With GGA-PBE, we obtain for Pb2CGe(11-20) surface in R3m, No. 160 (6.2 Å film) (remark: doubtful: the cells may differ in a second way, such as a distortion that only some of them made, so their differences needn't come from the stated change) a nearest-neighbor distance averaged over all atoms of 2.187 Å, a distance between the top and bottom atomic planes of the slab of 5.431 Å and a minimum atomic pair distance r_min of 1.280 Å. With LDA, we obtain for Ag2PdSn(100) surface in Pmmn, No. 59 (9.2 Å film) a nearest-neighbor distance averaged over all atoms of 2.740 Å, a distance between the top and bottom atomic planes of the slab of 7.229 Å and a minimum atomic pair distance r_min of 2.633 Å. With GGA-PBEsol, we obtain for the (10-10) surface of NiAs-type NiTe in P63/mmc (6.9 Å film) a nearest-neighbor distance averaged over all atoms of 2.541 Å, a distance between the top and bottom atomic planes of the slab of 5.506 Å and a minimum atomic pair distance r_min of 2.497 Å. With GGA-PBEsol, we obtain for h-MgO(11-20) surface (7.0 Å film) a nearest-neighbor distance averaged over all atoms of 1.983 Å, a distance between the top and bottom atomic planes of the slab of 5.246 Å and a minimum atomic pair distance r_min of 1.971 Å. With GGA-PBEsol, we obtain for Cd2SSe(11-20) surface in R3m, No. 160 (6.3 Å film) a nearest-neighbor distance averaged over all atoms of 2.500 Å, a distance between the top and bottom atomic planes of the slab of 4.664 Å and a minimum atomic pair distance r_min of 2.447 Å. With GGA-PBEsol, we obtain for PdPtGeSi(100) surface in Pmn2_1, No. 31 (3.6 Å film) a nearest-neighbor distance averaged over all atoms of 2.412 Å, a distance between the top and bottom atomic planes of the slab of 2.885 Å and a minimum atomic pair distance r_min of 2.371 Å. With GGA-PBE, we obtain for the (11-20) surface of LaAuO2 in R-3m (5.8 Å film) a nearest-neighbor distance averaged over all atoms of 2.088 Å and a distance between the top and bottom atomic planes of the slab of 3.684 Å. With r²SCAN, we obtain for the (11-20) surface of MgCdS2 in P3m1 (10.2 Å film) a nearest-neighbor distance averaged over all atoms of 2.435 Å, a distance between the top and bottom atomic planes of the slab of 8.596 Å and a minimum atomic pair distance r_min of 2.367 Å. With GGA-PBE, we obtain for CaZn2As2(11-20) surface in P-3m1, No. 164 (6.3 Å film) a nearest-neighbor distance averaged over all atoms of 2.590 Å, a distance between the top and bottom atomic planes of the slab of 4.530 Å and a minimum atomic pair distance r_min of 2.487 Å. Calculations on LuAl3(0001) surface in P6_3/mmc, No. 194 (9.2 Å film) with r²SCAN yield a nearest-neighbor distance averaged over all atoms of 2.821 Å, a distance between the top and bottom atomic planes of the slab of 6.984 Å and a minimum atomic pair distance r_min of 2.712 Å. With r²SCAN, we obtain for wurtzite ZnSe(10-10) surface (14.0 Å film) a nearest-neighbor distance averaged over all atoms of 2.411 Å, a distance between the top and bottom atomic planes of the slab of 11.95 Å and a minimum atomic pair distance r_min of 2.327 Å. Calculations on CoNiGeSi(010) surface in Pmc2_1, No. 26 (11.8 Å film) with GGA-PBE yield a nearest-neighbor distance averaged over all atoms of 2.289 Å, a distance between the top and bottom atomic planes of the slab of 10.47 Å and a minimum atomic pair distance r_min of 2.238 Å. Calculations on AlSb(110) surface in F-43m, No. 216 (17.6 Å film) with GGA-PBE yield a nearest-neighbor distance averaged over all atoms of 2.683 Å, a distance between the top and bottom atomic planes of the slab of 15.94 Å and a minimum atomic pair distance r_min of 2.661 Å. With GGA-PBEsol, we obtain for AuAlTe2(11-20) surface in P3m1, No. 156 (6.6 Å film) a nearest-neighbor distance averaged over all atoms of 2.646 Å, a distance between the top and bottom atomic planes of the slab of 5.313 Å and a minimum atomic pair distance r_min of 2.588 Å. With GGA-PBE, we obtain for C54-TiSi2(001) surface (8.6 Å film) a nearest-neighbor distance averaged over all atoms of 2.514 Å, a distance between the top and bottom atomic planes of the slab of 6.439 Å and a minimum atomic pair distance r_min of 2.486 Å. With GGA-PBE, we obtain for the (11-20) surface of InBNP in R3m (10.2 Å film) a nearest-neighbor distance averaged over all atoms of 1.781 Å, a distance between the top and bottom atomic planes of the slab of 8.592 Å and a minimum atomic pair distance r_min of 1.403 Å. With GGA-PBEsol, we obtain for Ge3Si2C(11-20) surface in P3m1, No. 156 (3.7 Å film) a nearest-neighbor distance averaged over all atoms of 2.092 Å, a distance between the top and bottom atomic planes of the slab of 2.852 Å and a minimum atomic pair distance r_min of 1.811 Å. Calculations on RuAsP(100) surface in Pmn2_1, No. 31 (4.4 Å film) with GGA-PBEsol yield a nearest-neighbor distance averaged over all atoms of 2.305 Å, a distance between the top and bottom atomic planes of the slab of 2.805 Å and a minimum atomic pair distance r_min of 2.248 Å. With GGA-PBE, we obtain for TiNb2CN2(10-10) surface in P-3m1, No. 164 (5.4 Å film) a nearest-neighbor distance averaged over all atoms of 1.992 Å, a distance between the top and bottom atomic planes of the slab of 4.092 Å and a minimum atomic pair distance r_min of 1.909 Å. Calculations on the (010) surface of TiIrSi2 in P21/m (8.0 Å film) with GGA-PBEsol yield a nearest-neighbor distance averaged over all atoms of 2.410 Å, a distance between the top and bottom atomic planes of the slab of 6.384 Å and a minimum atomic pair distance r_min of 2.315 Å. Calculations on a slab cut parallel to the (11-20) plane of In2PSb (about 9 Å thick ({110} on the underlying cubic axes), with As for the outermost Sb) with GGA-PBE yield a nearest-neighbor distance averaged over all atoms of 2.627 Å, a thickness d from the bottommost to the topmost atom of 7.243 Å and a distance from a substituted site to the nearest host atom in the film of 2.673 Å. Calculations on LiBiI4(110) surface in Imma, No. 74 (6.3 Å film) with GGA-PBE yield a nearest-neighbor distance averaged over all atoms of 2.862 Å, a distance between the top and bottom atomic planes of the slab of 4.389 Å and a minimum atomic pair distance r_min of 2.806 Å. With r2SCAN+rVV10, we obtain for a 2D slab of CoC2N2S2 in C2/m, No. 12 (1 layer) a nearest-neighbor distance averaged over all atoms of 1.400 Å, a thickness d from the bottommost to the topmost atom of 3.010 Å, an a of 3.571 Å and a b-axis length of 10.21 Å. Calculations on the (11-20) surface of Bh CoPt in P-6m2 (5.4 Å film) with GGA-PBEsol yield a nearest-neighbor distance averaged over all atoms of 2.439 Å, a distance between the top and bottom atomic planes of the slab of 3.989 Å and a minimum atomic pair distance r_min of 2.371 Å.